First-principles data

formula, case, theory, remark, avg. bond length (stretching bonds) [Å], bond-parallel Cartesian force constant k∥ between the two bonded atoms [eV/Å²]
α-cristobalite SiO2(101) with a single-silanol density of 4.9 nm⁻², "band of the O-H stretch of OH bonded to Hf (the higher in wavenumber of 2 such; one mode per cell) at the reacting site after the step Hf-O-H* + SiH(NMe2)3 → Hf-O-SiH(NMe2)2* + HNMe2 (earlier: HfCl4 binds at O-H and loses Cl as HCl, then H2O replaces the grafted group's Cl with OH, releasing HCl (three times)), slab model with a cell area of 1.6 nm²", r2SCAN+rVV10, the product may have lower forms, 0.956, 52.5